Computed values

KFePtO4 (P-1)
functional: Boltzmann equation in r2SCAN+U
coherence fraction κ$_C$/κ$_L$ at 300 K (r2SCAN+U, BTE): 3.81 %
average frequency-normalised phonon broadening at 300 K at the r2SCAN+U level: 1.5 %

Pt$_2$TiO$_6$ (Pbcn)
functional: Boltzmann equation in r2SCAN+U
coherence fraction κ$_C$/κ$_L$ at 300 K (r2SCAN+U, BTE): 1.43 %
ratio of maximum to minimum directional lattice thermal conductivity at 300 K from the Boltzmann transport equation with r2SCAN+U: 1.97
lattice thermal conductivity along the least conductive direction at 300 K (BTE, r2SCAN+U): 15.84 W/(m·K)
r2SCAN+U BTE mode-averaged phonon linewidth normalized by frequency at 300 K: 0.88 %
Tr(κ$_{ph}$)/3 at 300 K from the phonon Boltzmann equation at the r2SCAN+U level: 24.18 W/(m·K)